Simulation summary

| crystal | space group | case | method | remark | ΔE_f [eV] |
|---|---|---|---|---|---|
| RbScIn2Cl6 | R3 | neutral Cl interstitial, 30-atom cell, from the pure elements | DFT (PBEsol) | - | -0.47 |
| GaPd₂LaGe | P4/nmm, #129 | neutral interstitial C atom, 30-atom cell, from the pure elements | HSE06 hybrid DFT | doubtful: it includes the strain energy of another functional's geometry | 2.67 |
| ScLu₂YO₆ | R3, #146 | neutral Lu vacancy (site 2 of 2), 30-atom cell, from the pure elements | r2SCAN meta-GGA | - | 14.17 |
| Hf2ZrIrAu2Al3 | Amm2 | neutral Zr vacancy, 36-atom cell, from the pure elements | HSE06 hybrid DFT | doubtful: it includes the strain energy of another functional's geometry | 3.99 |
| AlNaSi | P4/nmm, #129 | neutral Si antisite on the Al site, 24-atom cell, from the pure elements | DFT-LDA | doubtful: it includes the strain energy of another functional's geometry | 0.58 |
| Hf₆CN | P3̄1c, #163 | neutral C self-interstitial, 32-atom cell, from the pure elements | DFT (PBEsol) | - | -1.64 |
| NiAu4Ag | P4/mmm | neutral He interstitial, 24-atom cell, from the pure elements | r²SCAN-L | doubtful: it includes the strain energy of another functional's geometry | 3.56 |
| Mo₆NbTa | P4/mmm, #123 | neutral Nb antisite on the Mo site (site 3 of 3), 32-atom cell, from the pure elements | r²SCAN+SOC | - | 0.07 |
| Al₃BP₂As₂ | Pmm2, #25 | neutral P antisite on the B site, 72-atom cell, from the pure elements | r²SCAN+D4 | doubtful | 0.32 |
| In₆La₅Sr | Immm, #71 | neutral La antisite on the In site (next to 6 In, 6 La and 2 Sr), 24-atom cell, from the pure elements | PET-OMat-S (machine-learned potential) | - | 1.31 |
| RhZrMg₂ | C2/m, #12 | neutral Rh vacancy, 32-atom cell, from the pure elements | HSE06 hybrid DFT | doubtful: it includes the strain energy of another functional's geometry | 2.69 |
| VNb₃Ta₄C₈ | P2/m, #10 | neutral C self-interstitial, 32-atom cell, from the pure elements | r2SCAN meta-GGA | - | 4.20 |
| TiMnF₆ | Fm3̄m, #225 | neutral interstitial He atom, 32-atom cell, from the pure elements | r2SCAN meta-GGA | - | 0.01 |
| Sc2PdZn5 | P21/m | neutral Pd vacancy, 32-atom cell, from the pure elements | r2SCAN meta-GGA | doubtful: it includes the strain energy of another functional's geometry | 1.69 |
| Mg2Ni3As | R-3m | neutral As-on-Ni antisite, 24-atom cell, from the pure elements | AM05 | doubtful: it includes the strain energy of another functional's geometry | 1.03 |
| Ni2Ge | P-62m | neutral Ge-on-Ni antisite (13-fold site), 27-atom cell, Ge-rich | DFT (PBEsol) | - | 0.69 |